DFT results

crystal	space group	method	mean radius of the first coordination shell around the niobium site [angstrom]
NbO2	No. 12	DFT (r2SCAN)	2.036
R-Nb2O5	-	rVV10	1.964